Simulation summary

Calculations on Ho3CoI3 (P21/m) with DFT-r2SCAN yield an energy of formation of -1.05 eV/atom.

Calculations on ScZr3C3Br2 (P2/c) with DFT-r2SCAN yield an energy of formation of -1.28 eV/atom.

With DFT-r2SCAN, we obtain for Sc3Ti4WTc4Ru4 (Fm-3m) an energy of formation of -0.49 eV/atom.

With DFT-r2SCAN, we obtain for V5O6 (P3112) an energy of formation of -2.46 eV/atom.

Calculations on Zn2Pt3O8 (P4332) with DFT-r2SCAN yield an energy of formation of -0.87 eV/atom.

With r2SCAN+rVV10, we obtain for RbTl2BiSe3 (P213) an energy of formation of -0.66 eV/atom.

With r2SCAN0, we obtain for PoO2 (Fm-3m) an energy of formation of -0.87 eV/atom. In experiments on PoO2 (Fm-3m), the formation enthalpy is -60 kcal/mol, or -0.867 eV/atom (298 K).

With DFT-r2SCAN, we obtain for CdSe3I2 (P-3) an energy of formation of -0.33 eV/atom.

Calculations on h-ZrRuAs with DFT-r2SCAN yield an energy of formation of -0.94 eV/atom.

With r2SCAN+rVV10, we obtain for SbP8 (C2/m) an energy of formation of 0.04 eV/atom.

Calculations on Co20TaSe42 (R-3) with r2SCAN+rVV10 yield an energy of formation of -0.33 eV/atom.

Calculations on Zr17MoO18 (P-62m) with DFT-r2SCAN yield an energy of formation of -2.79 eV/atom.

Calculations on CaCdF4 (P-3m1) with DFT-r2SCAN yield an energy of formation of -3.38 eV/atom.

Calculations on V3C2 (Cmcm) with DFT-PBEsol yield an energy of formation of -0.59 eV/atom.

Calculations on CoAuO2 (P63/mmc) (spin-unpolarized) with r2SCAN+rVV10 yield an energy of formation of -0.97 eV/atom.

Calculations on LiLa2O2 (I4/mmm) with DFT-r2SCAN yield an energy of formation of -2.44 eV/atom.

Calculations on cubic perovskite SrCrO3 (Pm-3m) with r2SCAN+U yield an energy of formation of -2.62 eV/atom.

With DFT-r2SCAN, we obtain for Ti13C12 (R-3) an energy of formation of -0.98 eV/atom.

With r2SCAN+rVV10, we obtain for Ag13Cu10Te3I21 (Pmm2) an energy of formation of -0.16 eV/atom.

Calculations on Hf3PdAl2 (Fd-3m) with DFT-r2SCAN yield an energy of formation of -0.56 eV/atom.

Calculations on Ca3Sn2Se5 (I4/mmm) with r2SCAN+rVV10 yield an energy of formation of -1.57 eV/atom.

With r2SCAN+rVV10, we obtain for SnBiSb2 (R3m) an energy of formation of 0.04 eV/atom.

With DFT-HSE06, we obtain for Mg3Hf2Ta2N8 (C2/m) an energy of formation of -1.28 eV/atom.

Calculations on NbAsS2 (P-3m1) with DFT-r2SCAN yield an energy of formation of -0.90 eV/atom.

With r2SCAN+rVV10, we obtain for In7AsP6 (Cmc21) an energy of formation of -0.35 eV/atom.

Calculations on Al39AsP40 (Cm) with DFT-r2SCAN yield an energy of formation of -0.70 eV/atom.

Calculations on CdTe2 (Pa-3) with r2SCANh yield an energy of formation of -0.35 eV/atom.

With DFT-r2SCAN, we obtain for NiCu2Be2 (P4/mmm) an energy of formation of -0.22 eV/atom.

Calculations on Zr2AlSi2 (P4/mbm) with DFT-r2SCAN yield an energy of formation of -0.69 eV/atom.

With DFT-r2SCAN, we obtain for MnFe3As4 (Pm) an energy of formation of -0.15 eV/atom.

With r2SCAN+rVV10, we obtain for BaSnO (P4/nmm) an energy of formation of -1.71 eV/atom.

With DFT-r2SCAN, we obtain for CuTaS2 (P-3m1) an energy of formation of -0.77 eV/atom.